First-principles data

crystal & system & theory & remark & result \\
\hline
clean Cu(100) surface after uptake of 1.0 O atoms/nm² & 1.01 nm² supercell & r²SCAN+rVV10 & - & mean net atomic charge (Bader) before modification, surface Cu that gains 1 added O neighbours -0.02 e; Q_Bader (mean, after modification) of surface Cu bonded to 1 added O 0.23 e; initial mean bond distance to back-bonded Cu neighbours, intact bonds, for surface Cu that takes up 1 added O 2.499 Å; d_bb(Cu–Cu), mean over intact back bonds, after modification, surface Cu bonded to 1 added O 2.534 Å \\
the gas-phase dissociation Hf(NH2)4 → Hf(NH2)3 + NH2 & - & r²SCAN-D4//ωB97X-D3(BJ) & not checked against measurements & 0 K bond dissociation energy 4.35 eV \\
silanol-terminated SiO2 (α-cristobalite, (101) face) with 4.9 single ≡Si–OH sites per nm² & F atom (in C2H5F4W; bonded to W) of the adsorbed product of the step O-WF5* + BEt3 → O-WEtF4* + BEt2F (earlier: WF6 binds at O-H and loses F as HF), areal coverage of 0.61 per square nanometer & r²SCAN ΔSCF on r²SCAN+rVV10 geometries & not checked against measurements; the product may have lower forms & F 1s XPS shift due to initial-state effects, relative to W-bound F in WF6 vapor -0.47 eV \\
non-crystalline Al2O3 with 7.2 surface OH groups per square nanometer & reaction O-[C4H11Si]* + MoCl5 → O-MoCl4* + [C4H11Si]Cl at a full inhibitor layer of butylsilane (bound by SiH3(nBu) + H* → SiC4H11* + H2; 2.7 per nm²), 1.11 nm² surface unit cell, gas-phase pressure of 10 Pa & transition-state theory on r²SCAN+rVV10 & not checked against measurements; an unconfirmed saddle; one patch of a glass that a learned potential made; the separated products may be too high; the slab has a lower form; with estimated vibrations & log10 of the net rate per site in s⁻¹ at 250 °C, for this reaction in the absence of competing ones 1.4; log10 of the net rate per site in s⁻¹ at 400 °C, for this reaction in the absence of competing ones 0.7; log10 of the net rate per site in s⁻¹ at 550 °C, for this reaction in the absence of competing ones 0.3 \\
the gas-phase reaction InMe3(py) → InMe3 + pyridine & py: pyridine & a collision-limit estimate on ωB97M(2)//PBE0-D3(BJ) & not checked against measurements & log10 of an upper bound on the high-pressure rate constant in s⁻¹ at 200 °C 9.7; log10 of an upper bound on the high-pressure rate constant in s⁻¹ at 300 °C 11.1; log10 of an upper bound on the high-pressure rate constant in s⁻¹ at 400 °C 12.1 \\
NH2/H-terminated AlN(10-10) (one NH2 on each top-layer Al, one H on each top-layer N) & Si atom (in C3H9Si; bonded to 3 C, and to N of the surface) of the adsorbed product of the step N-H* + SiMe3(NMe2) → N-SiMe3* + HNMe2, areal coverage of 1.08 per square nanometer & r²SCAN ΔSCF on r²SCAN+rVV10 geometries & not checked against measurements; the product may have lower forms & E_B(Si 2p3/2) − E_B(Si 2p3/2, Si bonded to N and 3 C in SiMe3(NMe2) gas) -1.20 eV; initial-state part of the Si 2p3/2 shift (relative to Si bonded to N and 3 C in gaseous SiMe3(NMe2)) -0.20 eV; final-state (screening) part of the Si 2p3/2 shift (relative to Si bonded to N and 3 C in gaseous SiMe3(NMe2)) -1.00 eV \\
polar orthorhombic (Pca21) Hf0.5Zr0.5O2 with Y on 6.25% of the cation sites and compensating vacancies on 1.56% of the O sites & (111) film at 0% biaxial strain, one quasi-random Hf15Zr15Y2O63 cell, uniform polarization reversal through the tetragonal structure & r²SCAN+rVV10 & - & mean anion displacement between the two polarization states, relative to the cations 0.535 Å; average dynamical charge per anion along the switching path -1.96 e \\
bare, unpassivated (100) TiN & N atom (in C4H12NSi; bonded to 2 C and Si, and to Ti of the surface) of the adsorbed product of the step SiMe2(NMe2)2 → SiMe2(NMe2)* + NMe2*, areal coverage of 0.86 per square nanometer & r²SCAN ΔSCF on r²SCAN+rVV10 geometries & not checked against measurements; the product may have lower forms & initial-state part of the N 1s shift (relative to N bonded to 2 C and Si in gaseous SiMe2(NMe2)2, after adding the adsorbate-free surface's work function) 0.71 eV \\